Computed values

With DFT (r2SCAN), we obtain for LaTa3N6 (space group P21/m) a modulus of rigidity (G) of 92 GPa and an E of 240 GPa.
With DFT (r2SCAN), we obtain for KLiCuPO<sub>4</sub> (space group P3<sub>2</sub>) a modulus of rigidity (G) of 30 GPa and an E of 76 GPa.
With derived from HSE06, and from the study of a defect (r2SCAN+rVV10, against HSE06's band edges, with one trapped carrier's self-interaction removed), we obtain for the point defect Li<sub>Mg</sub> in Mg<sub>2</sub>CdTe<sub>3</sub> (space group Pnnm) an impurity acceptor level depth, measured from the closest band edge of 0.63 eV.
Calculations on the (0001) surface of Cs4Hf10Zr4C7O14 (space group R3) (slab: large) with RPBE yield a CO adsorption energy (RPBE) of -0.23 eV.
Calculations on Pd<sub>5</sub>CuAu<sub>3</sub>In (space group C2/m) with DFT (r2SCAN) yield a density ρ of 13.65 g cm⁻³, a formation energy with respect to competing phases of 44 meV atom⁻¹, a cohesive energy of 3.94 eV/atom and an electronic density of states at the Fermi level N(E<sub>F</sub>) of 0.38 per eV per atom.
Calculations on Co<sub>5</sub>Al<sub>4</sub>Si<sub>6</sub> (space group R-3m) with DFT (r2SCAN) yield a density ρ of 4.75 g cm⁻³, a formation energy with respect to competing phases of 85 meV atom⁻¹, a cohesive energy of 4.74 eV/atom and an electronic density of states at the Fermi level N(E<sub>F</sub>) of 0.59 per eV per atom.
Calculations on the point defect C<sub>i</sub> in Ni<sub>4</sub>GeAs (space group Pmn2<sub>1</sub>) with DFT (r2SCAN) yield an interstitial carbon binding energy of -2.45 eV, a ΔV on adding one C atom of 9.9 Å³ and a total magnetic moment of the cell with one extra C atom relative to the pristine cell of 0.00 μB.
As measured, TiO2 (anatase, I41/amd) has a smallest direct gap of 3.5 eV. With hybrid DFT (HSE06), we obtain for TiO2 (space group Pmmm) a calculated E<sub>g</sub>^dir of 2.46 eV.